DFT results

step Al(C<sub>2</sub>H<sub>5</sub>)<sub>2</sub>I* → Al(C<sub>2</sub>H<sub>5</sub>)I* + C<sub>2</sub>H<sub>5</sub>* on the (001) surface of η2-CuAl (b < c < a) with Al/Cu termination | r2SCAN+rVV10//rev-vdW-DF2 (remark: the same calculation in rev-vdW-DF2 missed its lab check) | E<sub>a</sub> from the adsorbed reactant: 0.21 eV | apparent activation barrier, referenced to the gas-phase reactant: -1.85 eV
amorphous mixed oxide of indium, gallium and zinc in the atomic proportions 2:3:1, O atom (bonded to 2 Ga and 1 Zn at 1.80 to 1.96 Å), defect-free, melt-quenched sample 7 | HSE06 on r2SCAN geometries (remark: such values missed their lab check; a learned potential made the glass) | ¹⁷O quadrupole coupling constant (C_Q): 5.14 MHz
indium zinc oxide (amorphous, 2 In per 1 Zn), O atom (bonded to 3 In and 1 Zn; 3.76 Å from the defect) at interstitial H (charge +1; as a hydroxyl; nearest metals Zn at 2.5 Å, In at 2.6 Å, In at 2.6 Å, Zn at 2.7 Å and In at 2.8 Å) | HSE06 on r2SCAN geometries (remark: such values missed their lab check; a learned potential made the glass) | ¹⁷O quadrupole coupling constant (C_Q): -1.84 MHz
ZrO<sub>2</sub> on Al<sub>2</sub>O<sub>3</sub> (both amorphous), O atom (bonded to 1 Al at 1.75 Å and 1 Zr at 1.94 Å with an angle of 177°; 1.5 Å from the defect's centre; 0.4 Å into the amorphous Al2O3 from the interface) at an O vacancy (charge +2; 0.5 Å into the amorphous Al2O3 from the interface) in a stack | HSE06 ΔSCF (remark: atoms' shifts narrowly missed their lab check; one small model of the interface; includes a wider rearrangement of the stack; not converged with the cell's size) | O 1s core-level shift relative to the same atom in the defect-free structure: -0.08 eV
hydroxyl-terminated hexagonal La<sub>2</sub>O<sub>3</sub>(0001) with a surface OH density of 10.0 nm⁻², O atom (in C3H8AlO2; bonded to C and Al; accepting 2 H bonds from O) of the adsorbed product of the step O-AlMe(OiPr)* + H2O → O-Al(OH)(OiPr)* + CH4 (earlier: AlMe2(OiPr) monomer binds at O-H and loses Me as CH4), at a coverage of 0.83/nm² | PBEsol ΔSCF on r2SCAN+rVV10 geometries (remark: not checked against measurements; one of several forms of this termination; the surface is metastable, as it has a lower form; the product may have lower forms; a little less sure, as it converged slowly) | O 1s BE shift (ref. O bound to C and Al in DMAI vapor): -1.67 eV
C at a Σ = 13 (431)[-111] symmetric tilt GB in body-centred cubic W, solute coverage of one atom per 1.02 nm² | DFT (r2SCAN) (remark: not checked against measurements) | E<sub>seg</sub>^FS of an interstitial solute from bulk W, solute kept at its as-cleaved position (negative = bound): -2.09 eV
amorphous mixed oxide of indium, gallium and zinc in the atomic proportions 2:1:1, In atom (with a share of the trapped electrons; neighbours O at 2.11, 2.16, 2.27 and 2.48 Å; nearest metal In at 2.82 Å; 3.01 Å from the defect) at an O vacancy (charge 0; the missing O was bonded to 2 In, 1 Ga and 1 Zn; nearest metals Ga at 2.2 Å, Zn at 2.2 Å, In at 2.3 Å, In at 2.6 Å and In at 3.0 Å) | HSE06 on r2SCAN geometries (remark: such values missed their lab check, which had only other elements; a learned potential made the glass; includes a lasting rearrangement of the glass) | ¹¹⁵In NQCC (C_Q): -391 MHz | η<sub>Q</sub>: 0.64
the reaction Ir(MeCp)(chd)* → Ir(chd)* + (MeCp)* on Ir(211) precovered with 7.7 NH per nm², 1.82 nm² cell, chd: 1,3-cyclohexadiene | harmonic transition-state theory on optB88-vdW//rev-vdW-DF2 (remark: the same calculation in rev-vdW-DF2 missed its lab check on clean surfaces' barriers; the barrier may be far too high, as the path may not begin at the reactant's lowest pose; may be too fast, as any rise to the separated fragments isn't counted) | log₁₀ of the reaction probability per gas-surface collision at 300 °C, without blocking by the layer: 0.0
ionization of [Cr(C<sub>2</sub>H<sub>5</sub>O<sub>7</sub>P<sub>2</sub>)(H<sub>2</sub>O)<sub>4</sub>] in water to its conjugate base [Cr(C<sub>2</sub>H<sub>5</sub>O<sub>7</sub>P<sub>2</sub>)(OH)(H<sub>2</sub>O)<sub>3</sub>]⁻ and H⁺, ligand, in any protonation state: 1-hydroxyethane-1,1-diphosphonate | r2SCAN-D4/SMD//B3LYP-D4 with no outer waters and a literature proton hydration energy (remark: the same calculation in ωB97M-V/SMD missed its lab check; the method's mean absolute error on like measurements is 4.0 log units) | pKa value at 25 °C: 4.1
amorphous mixed oxide of indium, gallium and zinc in the atomic proportions 1:4:1, Ga atom (bonded to 4 O at 1.80 to 1.86 Å), defect-free, melt-quenched sample 6 | DFT (r2SCAN) (remark: such values missed their lab check; a learned potential made the glass) | C_Q (e²qQ/h) of ⁷¹Ga: -17.7 MHz | η<sub>Q</sub>: 0.12
ZrSi<sub>2</sub> in Cmcm, C49 (axes c < a < b), (010)-plane shear along [100], relaxed shear with all other stresses zero | DFT (r2SCAN) | volume strain ε<sub>V</sub> under 18.6% applied shear strain: 3.7 % | volume strain ε<sub>V</sub> under 19.2% applied shear strain: 3.9 % | volume strain ε<sub>V</sub> under 19.7% applied shear strain: 4.0 % | volume strain ε<sub>V</sub> under 20.1% applied shear strain: 4.2 % | volume strain ε<sub>V</sub> under 21% applied shear strain: 4.4 %
bare Cu(100), N atom (in C6H18N3Sn; bonded to 2 C and Sn; one of 2 alike) of reacted Sn(NMe2)4 (split into C6H18N3Sn (on Cu) and C2H6N (on Cu)), coverage 0.99 per nm² | PBEsol ΔSCF on r2SCAN+rVV10 geometries (remark: its lab check passed, but had no case like this; other products may be lower) | N 1s BE (vs. E<sub>F</sub>, one-point calibration to experiment): 397.71 eV
Se-site Al in free-standing InSe single layer | hybrid DFT (HSE06) (remark: the defect holds the carrier little better than the perfect sheet does; the same atoms are lower as another defect; such values missed their lab check) | (2+/+) thermodynamic transition level above the valence band edge: -0.15 eV | (2+/+) thermodynamic transition level below the conduction band edge: 2.42 eV | ε(+2/+1) vs. vacuum: -6.59 eV
reaction TaH3Cp2(g) + 3 SiH2Cl2(g) → TaSi2(s) + SiCl2(g) + 5 C2H2(g) + 5/2 H2(g) + 4 HCl(g) | r2SCAN+rVV10//rev-vdW-DF2 (remark: this method missed its lab check, putting depositions too far uphill) | ΔE<sub>elec</sub> of reaction: 15.68 eV | reaction free energy ΔG(T = 200 °C, p<sub>i</sub> = 1 bar for each gas): 9.03 eV | reaction free energy ΔG(T = 300 °C, p<sub>i</sub> = 1 bar for each gas): 7.79 eV | reaction free energy ΔG(T = 400 °C, p<sub>i</sub> = 1 bar for each gas): 6.53 eV
Σ9 (114) twin boundary in B20 CoSi | DFT (r2SCAN) | smallest distance between two Co atoms: 2.47 angstrom | minimum Co-Si distance: 2.16 angstrom | smallest distance between two Si atoms: 2.28 angstrom
second intermediate in the aqueous cleavage of the Si-Si bond of Si(SiH3)3-SiH3 (a cluster model of silicon) by water (helped by H3PO4), 3 further explicit waters, etchant at 1 mol/L, associative path; at this point: with the bond broken and a new group on the center | ωB97M-V/SMD//B3LYP-D4 | IAO-derived charge of the silicon center: 0.46 e | IAO atomic charge on the departing Si atom: -0.19 e | new-bond Si–O Wiberg index: 0.70
amorphous Ga-Zn oxide (Ga:Zn = 5:1), O vacancy holding one H (charge +1) | DFT (r2SCAN) (remark: not checked against measurements; a learned potential made the glass; without the cell's charged background, about 0.2 eV higher per unit of positive charge; with the core hole its sign may differ; some sites include a lasting rearrangement of the glass) | average over 24 defect sites of the mean initial-state O 1s core-level binding-energy shift of O atoms within 4 Å of the defect, relative to the same atoms without the defect: 0.11 eV | ΔBE(O 1s) (initial state, with defect minus without for the same atoms, mean over O at r ≤ 4 Å from the defect, min over 24 sites): -0.08 eV | initial-state O 1s core-electron binding energy shift (ΔCEBE) from the same atoms in the defect-free host, averaged over O within 4 Å of the defect, maximum of 24 sites sampled: 0.33 eV
gallium zinc oxide (amorphous, 2 Ga per 1 Zn), Ga atom (bonded to 4 O; 2.12 Å from the defect) at an O vacancy (charge +2; the missing O was bonded to 2 Ga and 1 Zn; nearest metals Ga at 1.9 Å, Ga at 2.1 Å, Zn at 2.5 Å, Ga at 3.4 Å and Ga at 3.5 Å) | HSE06 on r2SCAN geometries (remark: such values missed their lab check; a learned potential made the glass) | C_Q (e²qQ/h) of ⁷¹Ga: -25.2 MHz
shorted capacitor of tetragonal (P4mm) PbTiO3 (001) between Ru(0001) electrodes, 11 cation planes thick, ending in TiO2, hcp Ru strained to fit the film, abrupt single-domain model | r2SCAN+rVV10 (remark: not checked against measurements; a band edge is near the Fermi level in r2SCAN+rVV10, so carriers may spill into the film) | out-of-plane polarization of the mid-film structure, evaluated at zero field: 88.7 μC cm⁻² | electric displacement field at the center of the film: 88.2 μC cm⁻²
Ga diffusion in bulk hcp Ru | DFT (r2SCAN) (remark: this method missed its lab check) | relative energy of substitutional Ga, referenced to the most stable Ga state there: 0.00 eV | relative energy of the substitutional Ga–vacancy pair on Ru sites, referenced to the most stable Ga state there: 2.50 eV
wurtzite AlN with Ca on 2.08% of the cation sites and O on 2.08% of the anion sites, zero stress, single Al<sub>47</sub>CaN<sub>47</sub>O SQS, homogeneous polarization switching via the nonpolar h-BN-like phase | HSE06 on r2SCAN+rVV10 geometries (remark: not checked against measurements) | ΔE<sub>sw</sub> (switching barrier): 216.5 meV per formula unit
GaSb-I, beryllium-tellurium pair (Be<sub>Ga</sub>–Te<sub>Sb</sub>), charge 0, C3v symmetry, local vibrational mode: the 2nd highest of 2 | HSE06 at r2SCAN's lattice | harmonic vibrational frequency (64-site supercell, single k-point): 365 cm⁻¹
Mo3Si in Pm-3n, Li on Mo's site, rich limits set by the pure elements or spontaneous vacancies, ignoring other compounds | DFT (r2SCAN) (remark: not checked against measurements) | defect formation energy of dissolved Li, Mo-rich chemical potentials, bulk Li reference: 1.21 eV | defect formation energy of dissolved Li, Si-rich chemical potentials, bulk Li reference: 0.77 eV
W* on Si-terminated tetragonal WSi<sub>2</sub>(112) pre-covered with 4.8 CH nm⁻², lateral cell area: 1.24 nm² | rev-vdW-DF2 (remark: this method missed its lab check on clean surfaces; the layer rearranges into a higher form than its reference, and a lower one may exist) | formation energy relative to W(s): 1.15 eV | shift in adsorption energy vs. the clean surface (positive if weaker): -0.30 eV